Computed values

At the LDA on rescaled PBEsol geometries level, the B step (close-packed, with a triangular microfacet) on the (111) surface of Co in Fm-3m (unreconstructed, one layer high, from the vicinal (221) surface with terraces 7.1 Å wide) (remark: the same calculation in r2SCAN+rVV10 missed its lab check) shows a step formation energy per period of 494 meV and a step formation energy per length of 204.0 meV/Å.
At the r2SCAN+rVV10 on rescaled PBEsol geometries level, the step along [1-11] on the (110) surface of WSi2 (C11b structure, unreconstructed, one layer high, from the vicinal (4 3 -1) surface with terraces 13.7 Å wide, lowest-energy edge termination in PBEsol at midway chemical potentials, whose least coordinated atom is Si with 5 neighbours, stoichiometric) (remark: this method missed its lab check) shows a step formation energy per period of 402 meV and a step formation energy per length of 89.1 meV/Å.
At the LDA on rescaled PBEsol geometries level, the step edge parallel to [-111] between (211) terraces of W (tungsten) in #229 (vicinal model: unreconstructed (312), single-height steps, terrace width = 6.7 Å) (remark: the same calculation in r2SCAN+rVV10 missed its lab check) shows a step formation energy per period of 167 meV and a step formation energy per length of 61.3 meV/Å.
According to RPBE on rescaled PBEsol geometries, the open step (edge ∥ [11-2]) on the (111) surface (Ti termination) of TiN (titanium nitride) in #225 (monolayer-high unreconstructed step from the (7 11 9) vicinal surface, terrace width 13.4 Å, most stable edge termination in PBEsol for μ midway between the elemental limits, lowest-coordinated edge atom Ti (CN 3), N excess of 1 per step period over bulk plus terraces) (remark: the same calculation in r2SCAN+rVV10 missed its lab check; the unreconstructed terrace may be unstable against steps) has a step formation energy per period (chemical potentials midway between the pure elements' limits) of -1012 meV, a step formation energy per length (chemical potentials midway between the pure elements' limits) of -193.0 meV/Å, a step formation energy per period (Ti-rich, at pure Ti's chemical potential) of 522 meV and a step formation energy per period (N-rich, at pure N's chemical potential) of -2546 meV.